{"compound": "monoclinic Eu₃NaO₁₂Ti₄", "space_group": "Pm, monoclinic", "method": "r2SCAN", "net moment [μB/atom]": 1.00}
{"compound": "orthorhombic As₂AuLa", "space_group": "Pnma, orthorhombic", "method": "r2SCAN", "states at Fermi level with spin-orbit coupling [per eV per atom]": 0.13}